Crystal & Symmetry & Functional & Magnetic moment [μB/atom] \\
\hline
MgFe11O18 & P1 & r2SCAN+U & 0.13 \\
ordered Rb₀.₅Li₀.₅PuSe₂ & Cmcm, orthorhombic & r2SCAN+rVV10 & 0.00 \\